Calculated properties

an Al dangling bond backed by three N, with the Al replaced by Ge, near the Si3N4/polar Al0.25Ga0.75N interfaces (in Al0.25Ga0.75N, 0.7 Å from the metal-polar Al0.25Ga0.75N(0001)/Si3N4 interface (no. 1)) was studied in HSE (remark: one site in one model), where its net spin moment of the cell at charge +1 equals 1 μB, its Ge–N bond length, the shortest bond of the Ge atom, in charge state +1 equals 1.909 Å, its Q(Ge) from IAO analysis, charge state +1 equals 0.93 e and its max. Hirshfeld spin per atom (Ge, q = +1) equals 0.48 μB. Within LAK with a full core hole on r2SCAN geometries, an O atom (of a hydroxyl; neighbours Zn at 2.06 Å (which has 4 O), Zn at 2.07 Å (4 O), In at 2.18 Å (6 O); H at 0.979 Å; 0.98 Å from the defect) at interstitial H (charge +1; as a hydroxyl; nearest metals Zn at 2.3 Å, Zn at 2.5 Å, Zn at 2.5 Å, Zn at 2.5 Å and In at 2.6 Å) in amorphous In-Zn oxide (In:Zn = 1:3) (1 eV broadening, energy scale calibrated to ZnO's measured peak) (remark: such values missed their lab check; a learned potential made the glass) is found to have an oxygen K-edge photoabsorption onset (defined by σ reaching 0.25 Mb) of 533.67 eV, an absorption-weighted mean photon energy ⟨E⟩ at the O K edge from 528 to 548 eV of 539.22 eV and an O K-edge NEXAFS peak energy (sole peak) of 537.5 eV.